r²SCAN predicts that Sn6Si3Ge (R3m, No. 160) (-0.5% uniaxial strain along [11-20]) has a lowest optical phonon at the zone centre (negative if imaginary) of 32.10 cm⁻¹.
GGA-PBEsol predicts that CdZn2HgSTe3 (Amm2) has a transverse speed of sound in a polycrystal of 1.710 km/s and an elastic Debye temperature of 187.0 K.
MACE-MPA-0 (machine-learned potential) predicts that Rb2SeCl4I2 (I4/m) (remark: without LO-TO splitting) has a top optical phonon of 249 cm-1.
rev-vdW-DF2 predicts that Be2Sn2BiSb3 (C2, No. 5) has a density of states within about 0.2 eV of the Fermi level of 0.027 states/eV per atom.